| Crystal | Space group | System | Method | Remark | r$_{min}$(C–O), charge state q = +4 [Å] | Carbon displacement from the lattice site in the +4 charge state [Å] |
|---|---|---|---|---|---|---|
| HfO2 | Pca21 | C on Hf's site | r2SCAN meta-GGA | this charge state isn't settled | 1.25 | 1.15 |